GaCr$_3$Mg$_2$S$_8$ in R$\bar{3}$m, #166, neutral Mg vacancy, supercell of 28 atoms / SOGGA (remark: not the ground state) / total spin magnetic moment of the cell: 16 Bohr magnetons / highest spin moment of any atom: 2.819 Bohr magnetons
Sn$_2$Sr$_3$O$_7$ in Cmcm, #63, In substitutional on Sr (5-fold site), 1 out of 6 / SOGGA (remark: doubtful) / total spin magnetic moment of the cell: 0.248 Bohr magnetons / highest spin moment of any atom: 0.095 Bohr magnetons
BeB$_2$C$_2$ in Pmmn, #59, Hg substitutional on B (site 3 of 3), 1 out of 16 / DFT (r2SCAN) (remark: doubtful: the moment doesn't fit the electron count, so bands are partly filled on this k-mesh) / total spin magnetic moment of the cell: 1.237 Bohr magnetons / highest spin moment of any atom: 0.178 Bohr magnetons
BeCa$_2$N$_2$ in I4/mmm, #139, C substitutional on N, 1 out of 10 / AM05 (remark: doubtful: the moment doesn't fit the electron count, so bands are partly filled on this k-mesh) / total spin magnetic moment of the cell: 0.556 Bohr magnetons / highest spin moment of any atom: 0.148 Bohr magnetons
Ni$_2$SiO$_4$ in Fd$\bar{3}$m, #227, Cr substitutional on Si, 1 out of 4 / r2SCAN+rVV10 / total spin magnetic moment of the cell: 18 Bohr magnetons / highest spin moment of any atom: 1.707 Bohr magnetons
tetragonal BaO$_2$, Gd substitutional on Ba, 1 out of 8 / DFT (r2SCAN) (remark: doubtful: the cell isn't fully relaxed) / total spin magnetic moment of the cell: 8 Bohr magnetons / highest spin moment of any atom: 6.900 Bohr magnetons
Re$_2$NiO$_8$ in P$\bar{3}$m1, #164, Tc substitutional on Re, 1 out of 6 / rVV10 / total spin magnetic moment of the cell: 6 Bohr magnetons / highest spin moment of any atom: 1.613 Bohr magnetons
CsB3H8 in Cmcm, Si substituting for B (5-fold site), 1 in 18 / DFT (PBEsol) / total spin magnetic moment of the cell: 1 Bohr magnetons / highest spin moment of any atom: 0.061 Bohr magnetons
wurtzite-stannite SnHgAg$_2$Se$_4$, vanadium substitutional on Sn, 1 out of 4 / TM / total spin magnetic moment of the cell: 0.928 Bohr magnetons / highest spin moment of any atom: 1.021 Bohr magnetons
Ga$_4$InCuSe$_8$ in P$\bar{4}$2m, #111, As substitutional on Se (next to 1 Cu and 2 Ga), 1 out of 16 / mBEEF (remark: doubtful) / total spin magnetic moment of the cell: 0.115 Bohr magnetons / highest spin moment of any atom: 0.031 Bohr magnetons
Au$_2$AgCsSe$_2$ in C2/m, #12, neutral Ag vacancy, supercell of 36 atoms / DFT (PBEsol) (remark: doubtful) / total spin magnetic moment of the cell: 0.356 Bohr magnetons / highest spin moment of any atom: 0.054 Bohr magnetons
lacroixite (NaAlPO4F), neutral vacancy on the F sublattice (V_{F}), 48-atom cell / DFT (r2SCAN) / total spin magnetic moment of the cell: 1 Bohr magnetons / highest spin moment of any atom: 0.050 Bohr magnetons
Al$_2$FeLiO$_6$ in C2/m, #12, Co substitutional on Fe, 1 out of 5 / r2SCAN+rVV10 (remark: not the ground state; doubtful: the cell isn't fully relaxed) / total spin magnetic moment of the cell: 14 Bohr magnetons / highest spin moment of any atom: 2.554 Bohr magnetons
NiNa$_2$KO$_2$ in I4/mmm, #139, neutral K vacancy, supercell of 30 atoms / DFT (r2SCAN) / total spin magnetic moment of the cell: 6 Bohr magnetons / highest spin moment of any atom: 1.027 Bohr magnetons
Cd$_3$MgSe$_4$ in P3m1, #156, neutral Cd vacancy (site 2 of 3), supercell of 32 atoms / DFT (r2SCAN) (remark: doubtful: the moment doesn't fit the electron count, so bands are partly filled on this k-mesh) / total spin magnetic moment of the cell: 1.557 Bohr magnetons / highest spin moment of any atom: 0.348 Bohr magnetons
inverse spinel Fe$_2$NiO$_4$ in Imma, #74, Au substitutional on Ni, 1 out of 4 / DFT (r2SCAN) (remark: doubtful: two programs disagree under PBEsol) / total spin magnetic moment of the cell: 45 Bohr magnetons
AlGaInSb$_3$ in P3m1, #156, neutral In vacancy (site 2 of 2), supercell of 36 atoms / PBEsol0 (remark: doubtful) / total spin magnetic moment of the cell: 0.000 Bohr magnetons / highest spin moment of any atom: 0.199 Bohr magnetons
CdGeP$_2$ chalcopyrite, Ti substitutional on Cd, 1 out of 8 / DFT (LDA) / total spin magnetic moment of the cell: 2 Bohr magnetons / highest spin moment of any atom: 1.460 Bohr magnetons
Li4SrAs2 in R-3m, Si substituting for As, 1 in 14 / optB88-vdW (remark: doubtful) / total spin magnetic moment of the cell: 0.115 Bohr magnetons / highest spin moment of any atom: 0.015 Bohr magnetons
TlRuTeO$_6$ in P312, #149, neutral Li at an interstitial site, supercell of 27 atoms / HSE12 / total spin magnetic moment of the cell: 4 Bohr magnetons / highest spin moment of any atom: 1.207 Bohr magnetons
ZrGeO$_4$ in I4$_1$/a, #88, Bi substitutional on Zr, Bi doping level: 25% / r2SCAN+D3(BJ)-ATM (remark: doubtful: the cells may be in different spin or electronic states, so their differences needn't come from the stated change) / total spin magnetic moment of the cell: 0.954 Bohr magnetons
PdCa$_2$H$_4$ in I4/mmm, #139, Rh substitutional on Pd, 1 out of 5 / WC (remark: doubtful: the moment doesn't fit the electron count, so bands are partly filled on this k-mesh) / total spin magnetic moment of the cell: 0.778 Bohr magnetons / highest spin moment of any atom: 0.318 Bohr magnetons
Sn$_6$SiO$_8$ in I$\bar{4}$m2, #119, Bi substitutional on Sn, 1 out of 12 / mBJ / total spin magnetic moment of the cell: 1 Bohr magnetons / highest spin moment of any atom: 0.478 Bohr magnetons
AgBGeO$_4$ in I$\bar{4}$, #82, neutral Ge vacancy, supercell of 28 atoms / mBJ / total spin magnetic moment of the cell: 4 Bohr magnetons / highest spin moment of any atom: 0.475 Bohr magnetons